Task: estimate the transition-state theory on optB88-vdW//r2SCAN+rVV10 result for the reaction HfCl4 → HfCl3* + Cl* at a full inhibitor layer of diethyl disulfide (bound by Et2S2 → 2 C2H5S*; 2.7 per nm²), less one molecule per cell, on clean tungsten (110) surface (at a gas pressure of 10 Pa, in a 1.48 nm² simulation cell) (remark: not checked against measurements; from a constrained structure, not a true saddle; the inhibitors move aside, over an unknown barrier; the rate leaves out the wait in a deeper state, so may be far too fast; the top may be a constrained point on the way into the layer; with estimated vibrations).
Answer: Arrhenius activation energy at 250 °C, relative to the adsorbed state 0.05 eV, log10 of the rate constant from the adsorbed state in s⁻¹ at 250 °C 11.6, log10 of the back-reaction rate constant in s⁻¹ at 250 °C -1.8 and log10 of the reactive sticking probability at 250 °C -0.1